First-principles data

Cleavage fracture on (111) planes in strontium titanium trioxide (Pm-3m) (cubic perovskite, a cut that splits one atomic plane's atoms between the two sides, O outermost on one side and Sr and O on the other) was studied in DFT-r2SCAN (remark: not checked against measurements; in r2SCAN the structure is unstable, or nearly so, even before it's strained; may depend on the slab's thickness; this cut was chosen for its relaxed work, and a flat one may break fewer bonds), where its unrelaxed work of separation (both surfaces combined) equals 5.47 J/m^2 and its rigid decohesion energy per bond crossing the cleavage plane equals 0.82 eV. Within PBEsol on rescaled r2SCAN geometries, cleavage on the (001) plane of NbAs (I41md) (NbAs-type structure, cut between atomic planes 1.97 Å apart, with Nb outermost on one side and As on the other) (remark: not checked against measurements) is found to have an unrelaxed work of separation (both surfaces combined) of 4.53 J/m^2 and a critical stress σc for rigid cleavage, estimated at the r²SCAN peak-stress opening of 30.7 GPa. Within DFT-r2SCAN, cleavage on the (110) plane of BaTiO3 (P4mm) (tetragonal perovskite structure, a cut that shares one atomic plane's atoms between the two sides, with O outermost on both sides) (remark: not checked against measurements; in r2SCAN the structure is unstable, or nearly so, even before it's strained; this cut was chosen for its relaxed work, and a flat one may break fewer bonds) is found to have an unrelaxed work of separation (both surfaces combined) of 4.36 J/m^2, a maximum traction under rigid separation of 28.9 GPa, a separation δ at maximum traction of 0.55 Å and a rigid decohesion energy per bond crossing the cleavage plane of 1.05 eV. Cleavage fracture on (100) planes in hafnium(IV) oxide (Pca2_1) (polar orthorhombic structure, axes b < c < a, cut between atomic planes 0.17 Å apart, with O outermost on both sides) was studied in r2SCAN+rVV10 on r2SCAN geometries (remark: not checked against measurements), where its unrelaxed work of separation (both surfaces combined) equals 5.46 J/m^2 and its critical stress σc for rigid cleavage, estimated at the r²SCAN peak-stress opening equals 40.9 GPa. Within DFT-r2SCAN, cleavage on the (11-20) plane of MoP (P-6m2) (WC-type structure, cut between atomic planes 1.62 Å apart, with Mo and P outermost on both sides) (remark: not checked against measurements; r2SCAN probably overstates the clean faces' magnetism) is found to have an unrelaxed work of separation (both surfaces combined) of 5.66 J/m^2, a maximum traction under rigid separation of 40.7 GPa, a separation δ at maximum traction of 0.6 Å and a rigid decohesion energy per bond crossing the cleavage plane of 1.58 eV.